According to RPBE ΔSCF on r²SCAN+rVV10 geometries, a surface Ni atom (bonded to 4 Si, and to Si of the adsorbate; level with the adsorbate-free surface's top heavy atom) beside reacted Si2H6 (split into H4Si2 (on Ni) and 2 × H (on Si)) on bare NiSi(010), in the setting Pnma, whose b is the shortest axis (coverage 0.89 per nm²) (remark: its lab check passed, but had no case like this; the thin slab distorts; the surface is metastable, as it has a lower form; other products may be lower) has a core-level Ni 2p3/2 binding-energy shift (relative to the substrate's own line) of -0.38 eV.